Calculated properties

Formula & Space group & System & Functional & Remark & Result \\
\hline
amorphous indium-gallium oxide (1:2 In:Ga) & - & In atom (bonded to 5 O; 3.88 Å from the defect) at an O vacancy holding one H (charge +1; as H on metal; the missing O was bonded to 4 Ga; nearest metals Ga at 1.8 Å, Ga at 2.0 Å, Ga at 2.2 Å, Ga at 2.2 Å and Ga at 3.3 Å) & r²SCAN & such values missed their lab check, which had only other elements; a learned potential made the glass & ¹¹⁵In nuclear quadrupole coupling constant (C_Q) -245 MHz; quadrupolar asymmetry 0.38 \\
IrAl & Pm-3m & free-standing 0.78 nm thick (111) film, 9 atomic layers, both faces Al-terminated, 300 K, current along [10-1], by projection on atomic spheres & r²SCAN & - & fraction of the ballistic conductance carried by layer 1 from the top (Al) 3.4 %; fraction of the ballistic conductance carried by layer 2 from the top (Ir) 23.5 %; fraction of the ballistic conductance carried by layer 3 from the top (Al) 1.9 %; fraction of the ballistic conductance carried by layer 4 from the top (Ir) 20.6 %; fraction of the ballistic conductance carried by layer 5 from the top (Al) 1.3 % \\
Al(CH3CH(CH2)CH3)3 adsorbed on Al-terminated θ-CuAl2(001) precovered with 15.9 Al per nm² & - & 1.83 nm² cell & rev-vdW-DF2 & the surface itself rearranges; a bond is so stretched that an adsorbate may be little more than its pieces; an adsorbed state may be short-lived & shortest Al_ads–Al_surf distance 2.66 Å; d(C_ads–Al_surf), shortest 2.06 Å; d$_{max}$(Al-C) within the adsorbate 2.00 Å; maximum C–C bond distance in the adsorbate 1.55 Å \\
(Zn, Ti)-codoped w-GaN with Zn on 8.33% and Ti on 8.33% of cation sites & - & cell and ions relaxed to zero stress, single Ga$_{40}$Zn$_{4}$Ti$_{4}$N$_{48}$ SQS cell & r²SCAN & the same calculation in r2SCAN+rVV10 missed its lab check & optical dielectric constant normal to the c-axis 5.75; ε$_{∞}$,∥ 6.06 \\
amorphous gallium-zinc oxide (5:1 Ga:Zn) & - & Zn atom (neighbours O at 1.99, 2.03, 2.21 and 2.42 Å; H at 1.82 Å; nearest metal Ga at 3.00 Å; 1.82 Å from the defect) at an O vacancy holding one H (charge 0; as H on metal; the missing O was bonded to 2 Ga and 1 Zn; nearest metals Ga at 1.9 Å, Ga at 2.0 Å, Zn at 2.3 Å, Ga at 3.2 Å and Ga at 3.3 Å) & LAK on r2SCAN geometries & a learned potential made the glass; it may ionize in a larger cell; this form is never the stable one in HSE06 & s-channel spin population in the atom's projector augmented-wave sphere 0.005 electrons; on-site p spin magnetisation within the PAW radius 0.006 electrons; on-site d spin population (PAW sphere) 0.003 electrons \\
wz-ZnO with a cation-site Mg concentration of 33.3% & - & (0001) film, -1% biaxial strain, Zn$_{32}$Mg$_{16}$O$_{48}$ SQS cell, homogeneous polarization switching via the h-BN-like structure & PBEsol & the same calculation in r2SCAN+rVV10 missed its lab check; real films switch at far lower fields & ideal coercive field from the steepest point of the switching energy profile, forward 28.1 MV/cm; homogeneous-switching coercive field from the path's steepest slope, backward 28.1 MV/cm \\
CO$_{2}$_ads → CO_ads + O_ads on aluminum-terminated RuAl(100) & - & - & r2SCAN+rVV10//rev-vdW-DF2 & not checked against measurements & reaction energy at infinite separation of the adsorbed species 0.71 eV \\
rock salt AlN with Zn on 25% of the cation sites and Zr on 25% of the cation sites & - & stress-free, one quasi-random Al24Zn12Zr12N48 cell & HSE06 on r2SCAN+rVV10 geometries & the same calculation in r2SCAN+rVV10 missed its lab check & total energy relative to the wurtzite structure 219.7 meV per formula unit \\
perovskite-phase BaTiO$_{3}$ & - & pseudomorphic (110) layer, equibiaxial strain 0%, crystal symmetry R3m & PBEsol & not checked against measurements & strain energy with respect to the stress-free structure -0.1 meV per formula unit; ½(σ$_{11}$ + σ$_{22}$) in the film plane (positive when tensile) 0.2 GPa \\
glassy Ga$_{2}$O$_{3}$ & - & O atom (bonded to 3 Ga; 3.76 Å from the defect) at an O vacancy holding one H (charge +1; as H on metal; the missing O was bonded to 4 Ga; nearest metals Ga at 1.8 Å, Ga at 2.1 Å, Ga at 2.2 Å, Ga at 2.3 Å and Ga at 3.4 Å) & LAK on r2SCAN geometries & such values missed their lab check; a learned potential made the glass & ¹⁷O quadrupole coupling C_Q (eQV_zz/h) 5.32 MHz \\
baddeleyite-type hafnia & - & $\mathrm{Sn_{Hf}}$ center, charge -1, spin 1/2, about C1 symmetry, nucleus: O with 2 Hf at 2.01 to 2.10 Å and 1 Sn at 2.06 Å, 2.06 Å from the atom with the most spin & PBEsol on HSE06 geometries & this charge is never the stable one & ¹⁷O isotropic hyperfine coupling constant -57.1 MHz; ¹⁷O axial hyperfine parameter b with A∥ = a + 2b -9.21 MHz; nuclear quadrupole coupling constant of ¹⁷O -2.00 MHz; net spin within the atom's Voronoi cell 0.063 electrons \\
cubic rocksalt (B1) Al$_{0.67}$Sc$_{0.33}$N with 8.33% gallium substitution on the cation sublattice & - & cell and ions relaxed to zero stress, single Al$_{28}$Sc$_{16}$Ga$_{4}$N$_{48}$ SQS cell & r2SCAN+rVV10 & - & effective number of nearest neighbors of N 5.8; d$_{mean}$(N), bond length 2.101 Å \\
amorphous Al2O3 on amorphous SiO2 & - & O atom (bonded to 2 Si at 1.61 to 1.62 Å with an angle of 161°; 6.2 Å into the amorphous SiO2 from the interface) in a stack & PBEsol ΔSCF on HSE06 geometries & atoms' shifts narrowly missed their lab check; one small model of the interface; includes this model's interface dipole & ΔE$_{B}$(O 1s) referenced to the average line position inside the a-Al$_{2}$O$_{3}$ layer 0.52 eV; initial-state contribution to the O 1s core-level shift relative to the mean line inside the amorphous Al$_{2}$O$_{3}$ -0.16 eV; final-state screening component of the O 1s XPS shift from the mean line in the bulk-like region of the amorphous Al$_{2}$O$_{3}$ 0.68 eV \\
CH$_{2}$C_ad on the mixed Ni–Si termination of NiSi(111) already covered by Si adatoms at an areal density of 13.0 nm⁻² & - & slab area 1.16 × 10⁻¹⁴ cm² per cell & rev-vdW-DF2 & - & d(C_ads–Si_surf), shortest 1.82 Å; d(C–C) in the adsorbate 1.49 Å; length of the C–H bond in the adsorbed state 1.10 Å \\
cobalt monosilicide & P2$_{1}$3 & $\mathrm{Zn_{Si}}$ center & PBEsol + defect scattering theory & not checked against measurements; only the initial slope, as a whole at.% may add far less; may not be converged with the cell's size & residual resistivity increase per at.% of defects, dilute limit 165 μΩ cm per at.% \\
SiMe3(NEt2) adsorbed on Si(100)-(2×1), with one Cl on each dimer atom & - & not dissociated, surface concentration 0.85E14 cm-2 & r2SCAN+rVV10 & not checked against measurements; the gap nearly closes, so it's sensitive to the cell and method & adsorption energy (negative if bound) -0.52 eV \\